Simulation summary

Formula & Symmetry & System & Method & Remark & κ_L (300 K, boundary MFP 20 nm) [W m⁻¹ K⁻¹] & κ_L (300 K, boundary MFP 100 nm) [W m⁻¹ K⁻¹] & κ_L (300 K, boundary MFP 1000 nm) [W m⁻¹ K⁻¹] \\
\hline
3C-SiC & F-43m & Mo on C's site, charge +2, Mo relaxed off the site, no free-carrier scattering, 1e20 defects/cm³ & r2SCAN + T-matrix and Boltzmann transport & this method missed its lab check on dopants that give free carriers; the defect's scattering is probably a little low; may not be converged in the phonon mesh & 25.9 & 48.4 & 70.3 \\